DFT results

When an ultrathin sheet of Hf3VTe8 (R-3m, no. 166) (2 layers) is calculated with GAM, the density of states within about 0.2 eV of the Fermi energy is 0.479 states/eV per atom and the electron spin polarization in an energy window around EF is 61.52 %. When potassium hexabromoiridate(IV) (C2/m, no. 12) is calculated with LDA, the density of states within about 0.2 eV of the Fermi energy is 0.912 states/eV per atom and the largest atomic spin magnetic moment is 0.000 μ_B. When VPt4 (I4/m) is calculated with GGA-PBEsol, the density of states within about 0.2 eV of the Fermi energy is 1.211 states/eV per atom, the polycrystalline shear modulus in the Voigt-Reuss-Hill approximation is 111.4 GPa, the E_VRH is 295.3 GPa, the second-order elastic constant C11 is 418.0 GPa, the second-order elastic constant C12 is 195.4 GPa and the second-order elastic constant C13 is 231.1 GPa. We ran r²SCAN+rVV10 on ordered Hf0.5Zr1.5Pd(110) surface (P4mm, no. 99) (9.3 Å film) and found that its density of states within about 0.2 eV of the Fermi energy is 0.845 states/eV per atom. When Y2Fe3Al(10-10) surface (P6_3/mmc, no. 194) (4.5 Å film) is calculated with r²SCAN, the density of states within about 0.2 eV of the Fermi energy is 0.910 states/eV per atom, the electron spin polarization in an energy window around EF is -39.59 % and the largest atomic spin magnetic moment is 2.745 μ_B. When MgYSn2(100) surface (I4/mmm, no. 139) (9.0 Å film) is calculated with GGA-PBEsol (remark: doubtful), the density of states within about 0.2 eV of the Fermi energy is 0.683 states/eV per atom. We ran HSE06 on a (001) film of MoNiB2 (about 13 Å thick (on the ordered crystal's own axes), with Ir for the outermost Ni) and found that its density of states within about 0.2 eV of the Fermi energy is 0.272 states/eV per atom. When WReS3Se (Cm, no. 8) is calculated with LDA, the density of states within about 0.2 eV of the Fermi energy is 0.472 states/eV per atom. When Mg2Au3Ag4(100) surface (C2/m, no. 12) (8.7 Å film) is calculated with HLE17, the density of states within about 0.2 eV of the Fermi energy is 0.288 states/eV per atom. We ran r²SCAN on a (010) film of Hf2ZrIn3 (about 13 Å thick ({110} on the underlying tetragonal axes), with Cd for the outermost In) and found that its density of states within about 0.2 eV of the Fermi energy is 0.803 states/eV per atom. When the (100) surface of LaCoSb2 (P4/nmm) (8.7 Å film) is calculated with GGA-PBEsol, the density of states within about 0.2 eV of the Fermi energy is 0.547 states/eV per atom, the electron spin polarization in an energy window around EF is -2.64 % and the largest atomic spin magnetic moment is 0.702 μ_B. We ran rVV10 on Ti6CN3(100) surface (P2_1/m, no. 11) (8.0 Å film) and found that its density of states within about 0.2 eV of the Fermi energy is 0.546 states/eV per atom. When the (11-20) surface of TbGa2 (P6/mmm) (8.4 Å film) is calculated with GGA-PBEsol, the density of states within about 0.2 eV of the Fermi energy is 3.115 states/eV per atom, the electron spin polarization in an energy window around EF is -77.47 % and the largest atomic spin magnetic moment is 5.919 μ_B. We ran GGA-PBEsol on the (10-10) surface of CrFe3Sb4 (P-3m1) (6.8 Å film) and found that its density of states within about 0.2 eV of the Fermi energy is 1.267 states/eV per atom, its electron spin polarization in an energy window around EF is -44.13 % and its largest atomic spin magnetic moment is 2.875 μ_B. We ran rVV10 on an ultrathin sheet of MoVTe4 (Cm, no. 8) (3 layers) and found that its density of states within about 0.2 eV of the Fermi energy is 0.545 states/eV per atom. We ran GGA-PBEsol on Au6CuIn2(001) surface (P4_2/mnm, no. 136) (8.0 Å film) (remark: doubtful) and found that its density of states within about 0.2 eV of the Fermi energy is 0.406 states/eV per atom.